In₃GaAs₂Sb₂ (space group Fmm2, No. 42) was studied in GGA-PBE, where its G_VRH equals 23.75 GPa, its aggregate Young's modulus Y (VRH) equals 60.36 GPa, its Γ-point frequency of the computational cell's topmost phonon branch equals 208.9 1/cm, its ΔH_mix relative to In₂AsSb (P-4m2) and Ga₂AsSb (P-4m2) equals 6.364 meV per atom, its Poisson's ratio νH in the Hill approximation equals 0.271 and its hardness (Vickers, empirical estimate) equals 3.587 GPa.